Crystal & Symmetry & System & Method & Remark & Density of electronic states g(E) within roughly 0.4 eV on either side of the Fermi level [states/eV per atom] \\
\hline
Al & P31m & lead at a substitutional site (PbAl) (site 1 of 4), 1 in 54 & r2SCAN & doubtful & 0.433 \\